crystal	space group	case	theory	remark	binding energy of interstitial sulfur to the vacancy excluding ZPE (positive for attraction) [eV]	trapping energy of interstitial sulfur at the vacancy (positive if trapping is favourable, including r2SCAN zero-point energy) [eV]
tetragonal tantalum	P42/mnm	S–vacancy complex, lowest-energy Ta site, S coordinated by 8 Ta	r2SCAN+rVV10 on rescaled r2SCAN geometries	not checked against measurements; includes the vacancy's move to another kind of site	3.28	3.31